Lutetium at the yttrium position (Lu<sub>Y</sub>) in Co1 In8 Y2 (Cmmm) (on 1 of 6 sublattice sites) was studied in PET-OMat-S (machine-learned potential), where its substitution energy equals 0.41 eV.
Within HSE06, a (0 1 0)-oriented surface of Ag2 Te3 (Immm) (thickness t = 13.0 Å) (remark: doubtful: it includes the strain energy of another functional's geometry) is found to have an E<sub>surf</sub> of 0.39 J/m².
Within r²SCAN, Br6 Na3 V1 (C2) is found to have a volume of 29.0 Å³/atom.
Within r²SCAN+SOC, the (001) surface of TiNb2 (I4/mmm) (9.6 Å film) is found to have a density of electronic states g(E) within roughly 0.2 eV on either side of the Fermi level of 1.052 states/eV per atom.